{"formula": "Cu3ScSe3", "sg": "R-3", "xc": "a fit to the RPA's screening (on r2SCAN's bands)", "screening parameter μ [Å⁻¹]": 1.29}
{"formula": "Bi2Ti4O11", "sg": "C2/c", "xc": "a fit to the RPA's screening (on r2SCAN's bands)", "screening parameter μ [Å⁻¹]": 1.38}
{"formula": "La2Hf2O5S2", "sg": "I4/mmm", "xc": "a fit to the RPA's screening (on r2SCAN's bands)", "screening parameter μ [Å⁻¹]": 1.34}
{"formula": "CdLi₂GeS₄", "sg": "No. 31", "xc": "a fit to the RPA's screening (on r2SCAN's bands)", "screening parameter μ [Å⁻¹]": 1.22}
{"formula": "defect chalcopyrite ZnGa2Te4", "sg": "I-4", "xc": "a fit to the RPA's screening (on r2SCAN's bands)", "screening parameter μ [Å⁻¹]": 1.16}
{"formula": "zinc-blende ZnPo", "xc": "a fit to the RPA's screening (on r2SCAN's bands)", "screening parameter μ [Å⁻¹]": 1.14}
{"formula": "ZnCa₂O₃", "sg": "No. 36", "xc": "a fit to the RPA's screening (on r2SCAN's bands)", "screening parameter μ [Å⁻¹]": 1.36}
{"formula": "GaMgAgSe₃", "sg": "No. 9", "xc": "a fit to the RPA's screening (on r2SCAN's bands)", "screening parameter μ [Å⁻¹]": 1.18}
{"formula": "SrAg2GeS4", "sg": "I-42m", "xc": "a fit to the RPA's screening (on r2SCAN's bands)", "screening parameter μ [Å⁻¹]": 1.27}
{"formula": "orthorhombic GaLiS₂", "xc": "a fit to the RPA's screening (on r2SCAN's bands)", "screening parameter μ [Å⁻¹]": 1.22}
{"formula": "Ag3Hg2In3Te8", "sg": "P-4", "xc": "a fit to the RPA's screening (on r2SCAN's bands)", "screening parameter μ [Å⁻¹]": 1.12}
{"formula": "VCa₂N₃", "sg": "No. 15", "xc": "a fit to the RPA's screening (on r2SCAN's bands)", "screening parameter μ [Å⁻¹]": 1.37}